1. initially bare diamond(100), with symmetric dimers (2×1), then modified (added F: 4.0 per nm²), recoil ejection of F from the surface, PKA: outermost F with 1 F–C bond to the surface, direction: outward normal, cell: 1.01 nm², temperature: 0 K: r2SCAN meta-GGA (remark: Bader's method divides the host's own bonds unreliably) average QTAIM charge of the C atoms directly bonded to it before the impulse 0.59 e